Simulation summary

With TASK, we obtain for interstitial H near the interface of SiO2 on Si(110) (7.5 Å into the Si from interface 2, bonded to 2 Si at charge +1, bonded to 1 Si at charge -1) (remark: one site in one model; a metastable level in HSE06; the same calculation in HSE06 missed its lab check) a (+1/0) charge transition level above the Si VBM of 0.73 eV and a (0/-1) charge transition level above the Si VBM of 0.51 eV.